Computed values

We ran PBEsol on the (100) facet of tetragonal Co2PtAl [No. 139] (3.6 Å thick film) and found that its surface formation energy is 2.3 J/m^2.
We ran MACE-MPA-0 (machine-learned potential) on the (110) facet of tetragonal RuFe2Pd [No. 123] (8.4 Å thick film) (remark: not the ground state) and found that its surface formation energy is 1.7 J/m^2.
When the (010) facet of cotunnite (PbCl2) [No. 62] (4.5 Å thick film) is calculated with PBEsol, the surface formation energy is 0.1 J/m^2.
We ran BLYP on the (001) facet of tetragonal WSi2 (15.6 Å thick film) (remark: doubtful: it includes the strain energy of another functional's geometry) and found that its surface formation energy is 1.7 J/m^2.
We ran PBEsol on the (101) surface of SrCo2Ge2 [I4/mmm] (7.5 Å film) and found that its surface formation energy is 1.3 J/m^2.
We ran LDA on the (11-20) facet of rhombohedral YAlO3 [No. 167] (5.3 Å thick film) (remark: doubtful: it includes the strain energy of another functional's geometry) and found that its surface formation energy is 1.6 J/m^2.
When the (110) facet of zinc-blende GaP [No. 216] (7.8 Å thick film) is calculated with PBE, the surface formation energy is 0.7 J/m^2. Experimentally, the (110) surface of GaP (F-43m) has a surface energy of 1.5 J/m² (single crystal, (110) face, indentation bend fracture).
When the (110) facet of bcc W (20.1 Å thick film) is calculated with SevenNet-0 (machine-learned potential), the surface formation energy is 3.3 J/m^2. In the lab, W (Im-3m) shows a mean surface energy of 2.765 J/m².
We ran PBEsol on the (001) facet of monoclinic CoNiAl2 [No. 4] (9.1 Å thick film) and found that its surface formation energy is 2.7 J/m^2.
We ran PBE on the (10-10) facet of rhombohedral ordered Ba2Hg0.5Cd0.5Sn [No. 166] (6.9 Å thick film) and found that its surface formation energy is 0.5 J/m^2.
We ran PBE on the (010) facet of orthorhombic HfSiO4 [No. 65] (9.8 Å thick film) and found that its surface formation energy is 1.3 J/m^2.
When the (001) surface of B20 CoSi [P213] (6.6 Å film) is calculated with LDA (remark: doubtful: it includes the strain energy of another functional's geometry), the surface formation energy is 2.4 J/m^2.
When the (010) surface of Be3ZnO4 [Amm2] (10.2 Å film) is calculated with MACE-MPA-0 (machine-learned potential), the surface formation energy is 3.1 J/m^2.
We ran r2SCAN on the (110) facet of cubic MnCo [No. 221] (9.9 Å thick film) (remark: doubtful: it includes the strain energy of another functional's geometry) and found that its surface formation energy is 2.7 J/m^2.
When the (100) facet of orthorhombic CaCdF4 [No. 59] (5.8 Å thick film) is calculated with PBE, the surface formation energy is 0.6 J/m^2.
We ran PBEsol on the (100) facet of orthorhombic Fe2CoNi [No. 51] (5.3 Å thick film) and found that its surface formation energy is 2.8 J/m^2.